[HSE06 ΔSCF on r2SCAN+rVV10 geometries] α-cristobalite SiO2(101) surface with 4.9 single silanol groups per nm², Sb atom (in C2H5OSb; bonded to O, and to O of the surface) of the adsorbed product of the step O-Sb(OEt)2* + H → O-Sb(OEt)* + EtOH (earlier: Sb(OEt)3 binds at O-H and loses OEt as EtOH), coverage 0.61 × 10¹⁴ cm⁻² (remark: its lab check passed, but had no case like this; its calibration, in a metal, may not carry over; the product may have lower forms; less sure, as electrons probably drifted into a level that the hole pulls down; about the mean of a spin-split line): Sb 3d5/2 core-level binding energy (CLBE, from the surface's pre-adsorption vacuum level, aligned to one measured peak) = 535.76 eV